Formula & Symmetry & Theory & Computed VBM–CBM gap [eV] \\
\hline
B2 YIr & Pm$\bar{3}$m & DFT-PBEsol & 0.00 \\